First-principles data

According to rev-vdW-DF2, F_Ti in Ti(0001) (site depth 2.2 Å) (F moves off-site on relaxation) (remark: this method missed its lab check on pure metals; magnetic, but relaxed without spin; metastable, as a structure with a displaced host atom lies over 1 eV lower) has a substitution energy of F for Ti (F referenced to gas-phase HF minus ½ H2, Ti to solid Ti) of 0.60 eV and an E_segr from a like site at 4.5 Å depth to this site (negative if exothermic) of 0.28 eV. At the harmonic transition-state theory on RPBE//rev-vdW-DF2 level, the reaction MoH2(cyclo[C(CHCH3)CHCHCHCH])(EtCp)* → MoH2(EtCp)* + cyclo[C(CHCH3)CHCHCHCH]* on Mo(110) shows a log10 k_fwd (s⁻¹) at 200 °C of 11.8, a log10 k_fwd (s⁻¹) at 300 °C of 12.0, a log10 k_fwd (s⁻¹) at 400 °C of 12.2 and a log₁₀(k_−1/s⁻¹), reverse step, per site with θ = 1 for each reacting adsorbate, T = 300 °C of 5.4. According to r²SCAN, an In atom (bonded to 6 O; 3.59 Å from the defect) at an O vacancy holding one H (charge +1; as H on metal; the missing O was bonded to 2 In and 1 Zn; nearest metals In at 2.1 Å, In at 2.1 Å, Zn at 2.7 Å, Zn at 3.6 Å and Zn at 3.6 Å) in low-density a-InGaZnO4 model with ρ = 5.53 g·cm⁻³ (remark: not checked against measurements; a learned potential made the glass; without the cell's charged background, about 0.2 eV higher per unit of positive charge; with the core hole its sign may differ) has an initial-state In 1s core-level shift (CLS) from the mean In binding energy in the defect-free film of 0.40 eV and an In 1s binding energy shift without final-state effects, relative to the same atom in the absence of the defect of 0.05 eV. At the r2SCAN+rVV10 level, a C atom (bonded to 3 H and C; one of 2 alike) of gaseous isopropoxodimethylgallium (GaMe2(OiPr)) (isolated molecule) shows a C-H bond distance of 1.09 Å and a bond length d(C-C) of 1.52 Å. According to DD-r2SCAN, a copper–magnesium defect pair (Cu_i–Mg_Hf) in monoclinic HfO2 (most favourable atomic arrangement for each defect charge) (remark: not checked against measurements) has a ΔV_rel (q = +1, EF = EV) of 4.1 Å3, a relaxation volume in charge state +1 with the Fermi level at the conduction band minimum of 5.4 Å3, a formation energy shift per percent of tensile biaxial (001) strain, q = +1, at EF = EV of -62 meV/% and a rate of change of formation energy with axial tensile strain, stress applied along [100] only, charge +1, electron chemical potential at the valence band maximum of -56 meV/%. At the HSE06-D3(BJ)//r2SCAN+rVV10 with a ωB97M-V cluster correction level, the etch step (*O)3SiF + H2O(g) + H2O(g) → (*O)2SiF(OH) + *OH + H2O(g) (H2O breaking the Si-O back bond, with a second H2O as the proton's relay) on hydroxylated α-cristobalite SiO2(101) (4.9 OH/nm², single silanols) (1.63 nm² slab model) (remark: not checked against measurements; a better way to the gas may need less) shows a desorption energy E_des of the volatile product of 0.44 eV. According to PBEsol on r2SCAN+rVV10 geometries, Sr substituting for Zr at the 180° domain wall on (010) in ferroelectric orthorhombic (Pca2_1) ZrO2 (wall without tetragonal-mode reversal or polar-layer shift, one q = -2 defect per 54 Å² of wall, located at (0, 0, 0) in the non-polar parent cell) (remark: not checked against measurements; the periodic cell distorts the wall's potential step; uncorrected for its images' field, which can attract the wall) has an abs(E_domain 1 − E_domain 2) of the defect of 0.000 eV. At the r2SCAN-D4//ωB97X-D3(BJ) level, gaseous acnac (name: the neutral radical of the 4-methylamino-3-penten-2-onato ligand) (remark: this method's mean absolute error is over its lab check's limit) shows an adiabatic EA of 2.23 eV. According to RPBE//rev-vdW-DF2, CH3CH(CH3)CH3(ads) → CH3C(CH3)CH3(ads) + H(ads) on HfN(100) with mixed Hf/N termination (remark: not checked against measurements; the program warned about an electronic state) has an energy change of the surface reaction, each species adsorbed on its own of 0.00 eV. According to transition-state theory on optB88-vdW//r2SCAN+rVV10, the reaction O-H* + WF6 → O-WF5* + HF on amorphous Al2O3 with 7.2 OH per nm² (1.11 nm² cell, gas at 10 Pa) (remark: not checked against measurements; one patch of a glass that a learned potential made; other bonds change too; the slab has a lower form) has a kB T² d ln k_des/dT for the gaseous product at 250 °C of 0.66 eV and a decadic logarithm of the rate constant for release of the gaseous product from the surface in s⁻¹ at 250 °C of 9.5. At the RPBE//rev-vdW-DF2 level, the surface reaction CH2C(C)CHO_ads → CH2C(C)CO_ads + H_ads on single-crystal Ru(10-15) (remark: not checked against measurements) shows an energy change of the surface reaction, each species adsorbed on its own of 0.19 eV. According to rev-vdW-DF2//r2SCAN+rVV10, the etch step (*Si)2GeCl2 + Cl2(g) → (*Si)GeCl3 + *SiCl (Cl2 breaking the Ge-Si back bond; once the site has reacted with 1 Cl2; Ge in place of the reacting Si atom) on Si(100)-(2×1):Cl with one Cl on each dimer atom (A = 1.18 nm² per surface cell) (remark: not checked against measurements; includes the strain of a crowded layer) has a pre-reaction adsorption energy, negative for a bound state of -0.17 eV and an E(product) − E(separated reactants) of -2.12 eV. At the DFT-LDA level, wurtzite Al0.75Sc0.25N with 2.08% of the anions replaced by As (zero stress, one Al36Sc12N47As special quasirandom structure (SQS)) shows a longitudinal acoustic velocity along c (open circuit) of 9.04 km s⁻¹. According to HSE06 on r2SCAN geometries, an O atom (bonded to 1 In, 1 Ga and 1 Zn; to 2 In, 1 Ga and 1 Zn without the defect; 2.30 Å from the defect) at an O vacancy (charge +2; the missing O was bonded to 1 In, 1 Ga and 2 Zn; nearest metals Zn at 2.1 Å, In at 2.5 Å, Ga at 2.6 Å, Zn at 2.7 Å and Zn at 3.5 Å) in amorphous In-Ga-Zn oxide (In:Ga:Zn = 4:2:3) (remark: such values missed their lab check; a learned potential made the glass; includes a lasting rearrangement of the glass) has an oxygen-17 quadrupolar coupling C_Q of 2.98 MHz. At the CCSD(T) with measured sublimation enthalpies level, the reaction Ir(EtCp)(chd)(g) + 3/2 HCHO(g) → Ir(s) + C6H6(g) + 7/2 C2H4(g) + 3/2 CO(g) (chd: 1,3-cyclohexadiene) shows a ΔH_rxn(298 K) of 0.89 eV. According to rev-vdW-DF2 on r2SCAN+rVV10 geometries, one CO2 molecule in B- and P-doped silica glass with B:P:Si = 3:2:14 (simulated as Si28B6P4O75) (most stable site in a single supercell, center 2.8 Å from the nearest unperturbed host atom, shortest guest–host distance d(O–O) = 2.78 Å) (remark: not checked against measurements; the glass is a bond-switching model) has an E(host + dissolved gas) − E(host) − E(free gas) of -0.30 eV. According to ωB97M-V without VV10//ωB97X-D3(BJ), gaseous CdI (name: cadmium monoiodide) has a μ of 2.96 D. According to r²SCAN, an O atom (bonded to 2 In and 2 Zn; to 2 In and 1 Zn without the defect; 3.29 Å from the defect) at an O vacancy holding one H (charge -1; as H on metal; the missing O was bonded to 3 In; nearest metals In at 1.9 Å, In at 2.2 Å, In at 2.4 Å, In at 2.5 Å and Ga at 3.6 Å) in amorphous In-Ga-Zn oxide (In:Ga:Zn = 5:1:6) (remark: not checked against measurements; a learned potential made the glass; it may ionize in a larger cell; metals trap two of the electrons, and in HSE06 such forms are almost never as stable as charge +1; includes a lasting rearrangement of the glass; without the cell's charged background, about 0.2 eV higher per unit of positive charge; with the core hole its sign may differ) has an initial-state O 1s core-level shift (CLS) from the mean O binding energy in the defect-free film of -0.31 eV and an O 1s binding energy shift without final-state effects, relative to the same atom in the absence of the defect of 0.02 eV. According to transition-state theory with Eckart tunneling on ωB97M-V//ωB97X-D3(BJ), the gas-phase reaction Si(OCH3)3(CH2CH2CH3) + Si(OH)(OSiH3)3 → Si(OCH3)2(CH2CH2CH3)(OSi(OSiH3)3) + CH3OH (second reactant: a molecular model of a lone silanol; surface modeled: silica) (remark: not checked against measurements) has a log₁₀ of the rate coefficient in cm³ molecule⁻¹ s⁻¹ at 100 °C in the high-pressure limit of -26.6, a log₁₀ of the rate coefficient in cm³ molecule⁻¹ s⁻¹ at 200 °C in the high-pressure limit of -25.0, a log₁₀ of the rate coefficient in cm³ molecule⁻¹ s⁻¹ at 300 °C in the high-pressure limit of -23.9 and a log₁₀ of the rate coefficient in cm³ molecule⁻¹ s⁻¹ at 400 °C in the high-pressure limit of -23.0. At the HSE06 on r2SCAN geometries level, an O atom (bonded to 4 In; 3.06 Å from the defect) at interstitial H (charge +1; as a hydroxyl; nearest metals In at 2.5 Å, In at 2.6 Å, In at 2.6 Å, In at 2.9 Å and In at 3.1 Å) in amorphous oxide with a metal composition of In:Ga:Zn = 10:1:1 (remark: such values missed their lab check; a learned potential made the glass) shows an oxygen-17 quadrupolar coupling C_Q of 1.50 MHz. According to transition-state theory on optB88-vdW//r2SCAN+rVV10 (no better than guessing on published processes), the initial uptake of tricarbonyl(trimethylenemethane)ruthenium after the inhibitor benzotriazole (100 Pa; a full layer wherever it stays) on bare Ru(0001) versus methylated amorphous SiO2 (a model of SiOCH), with 2.8 Si-CH3 and 1.4 OH per nm² (precursor at 10 Pa) (remark: r2SCAN+rVV10 missed its lab check on sticking probabilities; first steps on ideal surfaces, not a film's selectivity; one patch of a glass that a learned potential made; the slab may have a lower form; this approach missed its lab check on selectivity; uptake on Ru(0001) is rough; uptake on SiOCH may be too low) has a lg of the substrate-to-substrate uptake rate ratio, Ru(0001) divided by SiOCH, T = 150 °C of 8.2. At the PBE0-D3(BJ)/SMD//B3LYP-D4 level, Si–Ge oxidation by HOCl(aq) in SiGe modeled as the Si(GeH3)(OH)2-GeH3 cluster (reactants plus 3 explicit H2O, etchant conc. 1 M, multistep oxidative route) (remark: this method missed its lab check) shows a Gibbs energy change ΔG for forming the prereaction complex from the separated reactants at 25 °C of 16.5 kJ/mol, a Gibbs free energy change for forming the intermediate adduct from the separated reactants at 25 °C of 65.0 kJ/mol, a Gibbs energy of the second transition state relative to the separated reactants (Ge-O forms, Si-Ge breaks and O-Cl breaks, 25 °C) of 72.9 kJ/mol and a relative Gibbs energy of the post-reaction complex (25 °C, separated reactants as zero) of -382.1 kJ/mol. According to ωB97X-D3(BJ), gaseous GeMe3(OtBu)⁺ (doublet, cation of: (tert-butoxy)trimethylgermane) has a vibrational zero-point energy of 6.422 eV. According to optB88-vdW//rev-vdW-DF2, MoO2NBr* dissociation to MoO2N* and Br* on the Mo/N termination of β-Mo2N(001) (remark: the same calculation in rev-vdW-DF2 missed its lab check) has an Ea from the adsorbed reactant of 0.02 eV.